DFT results

(100)-oriented Ba₂CaO₆Re surface (space group P1̄), half a layer of Ca termination above BaO₂ by r²SCAN → outer atoms move out from slab middle (Ca) -0.15 Å
anglesite (O₄PbS) (space group Pnma), (101) slab, Pb termination above 2 O, from the bulk band edges by r²SCAN → ionization energy 6.7 eV
ClSSrTl (space group R3m) by r2SCAN+rVV10 → layer step in vacuum level 1.75 eV, layer thickness between outermost nuclei 4.88 Å, layer strain when freed -0.3 %, layer spacing in the crystal 7.74 Å, shortest contact between layers 3.68 Å
(101̄)-oriented Se₅Y₆ surface (space group C2/m), Se5Y6 termination above Se5Y6 by r2SCAN+rVV10 → work function 2.8 eV
C₁₇H₁₆N₂ (space group P1̄), nitrogen vacancy, site 2i at 0.17 0.87 0.19 by r2SCAN+rVV10 with HSE06 band edges → zero phonon line (hole capture at charge -1) 3.06 eV, relaxation energy (hole capture at charge -1) 0.20 eV, mean phonon energy (hole capture at charge -1) 123 meV, classical barrier to nonradiative capture (hole capture at charge -1) 10.06 eV, emission peak if radiative (hole capture at charge -1) 2.86 eV, emission width at 300 K (hole capture at charge -1) 0.38 eV
I₃Y (space group R3̄) by r2SCAN+rVV10 → calculated layer band gap 3.34 eV, calculated layer least direct gap 3.44 eV, calculated layer band gap with spin-orbit coupling 3.00 eV
Ag₂Ca₃P₄Sn₂ (space group P3̄m1) by r2SCAN+rVV10 → exfoliation energy 26.4 meV/Å², exfoliation energy 36 meV/atom, exfoliation energy from a better stacking 45.1 meV/Å², layer work function 3.53 eV, layer thickness between outermost nuclei 13.99 Å
(100)-oriented BaMo₃O₁₀ surface (space group P2₁/c), 2 O termination above O, from the bulk band edges by HSE06 → electron affinity 4.6 eV
CaBi2O6 (space group P42/mnm), (101) surface, ending in half a plane of O over half a plane of Ca, half a plane of O and BiO by r²SCAN → tensile surface stress averaged over directions 0.3 N/m
calcite-type BO₃Sc (space group R3̄c), germanium atom occupying a boron lattice site by r2SCAN with HSE06 band edges (remark: further charges may be stable) → emission width at 300 K (hole capture at charge -1) 0.78 eV
Ge₇Si₉ (space group Pm), arsenic atom occupying a germanium lattice site, site 1b at 0.38 0.5 1.0 by HSE06 (remark: further charges may be stable) → transition level above valence band (+1/0) 0.96 eV, transition level below conduction band (+1/0) 0.03 eV
BrInO (space group Pmmn) by HSE06 → calculated layer band gap 3.71 eV
Ba₂O₆PtZr (space group Fm3̄m), aluminum atom occupying a zirconium lattice site, in the growth that favours it most by r2SCAN with HSE06 band edges (remark: further charges may be stable) → formation energy with Fermi level at valence band top (charge 0) 2.11 eV, formation energy with Fermi level at valence band top (charge -1) 2.65 eV
BaF₁₀Te₂ (space group C2/c), fluorine vacancy, site 8f at 0.17 0.1 0.46, in the growth that favours it most by r2SCAN+rVV10 with HSE06 band edges (remark: further charges may be stable) → formation energy with Fermi level at valence band top (charge +1) -2.28 eV, formation energy with Fermi level at valence band top (charge 0) 1.60 eV, formation energy with Fermi level at valence band top (charge -1) 5.49 eV
CdHgSe₂ (space group Pmn2₁), neutral mercury vacancy, Hg-rich by r2SCAN+rVV10 → unrelaxed formation energy 2.69 eV, change of net moment 0.0 μB
marcasite-type NiSe2 (space group Pnnm), (110) surface, ending in Se over Se and 2 Ni by r²SCAN → surface energy 0.7 J/m²
huntite-type B₄Ga₃NdO₁₂, silicon atom occupying a boron lattice site, site 9e at 0.44 0 0.5 by r2SCAN with HSE06 band edges (remark: further charges may be stable; 4f levels left out) → transition level above valence band (+1/-1) 4.92 eV, transition level below conduction band (+1/-1) 1.73 eV
Ag₃NbS₂Se₂ (space group Cmm2), tungsten atom occupying a niobium lattice site by r2SCAN+rVV10 with HSE06 band edges → unpaired electrons (charge +1) 0.00, unpaired electrons (charge 0) 1, unpaired electrons (charge -1) 2
langasite-type Ga₅La₃O₁₄Sn, interstitial hydrogen atom, in the growth that favours it most by r2SCAN with HSE06 band edges (remark: By its imaginary polar vibration the perfect crystal would distort at 0 K, and these numbers are for the undistorted form) → formation energy with Fermi level at valence band top (charge +1) -2.20 eV, formation energy with Fermi level at valence band top (charge -1) 5.49 eV
O₅TaV (space group P2₁/c), titanium atom occupying a tantalum lattice site, site 4e at 0.44 0.75 0.8 by r2SCAN with HSE06 band edges → zero phonon line (electron capture at charge 0) 2.79 eV, relaxation energy (electron capture at charge 0) 0.50 eV, mean phonon energy (electron capture at charge 0) 82 meV, lower bound on the Huang Rhys factor (electron capture at charge 0) 6.1, classical barrier to nonradiative capture (electron capture at charge 0) 2.61 eV, emission peak if radiative (electron capture at charge 0) 2.29 eV
Ca₂O₇Ta₂ (space group C2/m), calcium vacancy by r2SCAN with HSE06 band edges → transition level above valence band (-1/-2) 1.97 eV, transition level below conduction band (-1/-2) 4.28 eV
(111)-oriented LaNiSb surface (space group F4̄3m), La termination above Ni by r²SCAN → work function 2.4 eV
CuAlGeS4 (space group I-4), S vacancy, in the growth that favours it most by r2SCAN with HSE06 band edges → formation energy with Fermi level at valence band top (charge +2) 0.61 eV, formation energy with Fermi level at valence band top (charge +1) 1.74 eV, formation energy with Fermi level at valence band top (charge 0) 1.86 eV
La3Ag4Si2 (space group C2/m), (31-3) surface, ending in La3Ag4Si2 over La3Ag4Si2 by r²SCAN → work function 3.4 eV